Computed values

Calculations on F on O's site next to F on O's site in HfO2 (Pca21) (charge +1, spin 1/2, on the O site with 3 Hf at a mean 2.10 Å and the O site with 3 Hf at a mean 2.10 Å, about C1 symmetry, nucleus: Hf with 7 O at 2.05 to 2.23 Å, 3.34 Å from the atom with the most spin) with DFT-HSE06 (remark: hardly checked against measurements for such a metal; this charge is never the stable one; the electron may be partly the host's own; the orbital term is left out, and may be large; the isotropic part lacks core polarization) yield a smallest-magnitude principal value of the ¹⁷⁷Hf hyperfine tensor of 33.6 MHz, an intermediate-magnitude principal value of the ¹⁷⁷Hf hyperfine tensor of 35.8 MHz and a hafnium-177 hyperfine interaction tensor eigenvalue farthest from zero of 37.1 MHz.